Calculated properties

Formula & Case & Theory & Remark & Energy relative to the wurtzite phase [meV per formula unit] \\
\hline
layered hexagonal (held flat) Al0.75Sc0.25N with In on 8.33% of the cation sites & stress-free, one quasi-random Al32Sc12In4N48 cell & HSE06 on r²SCAN+rVV10 geometries & not checked against measurements & 148.8 \\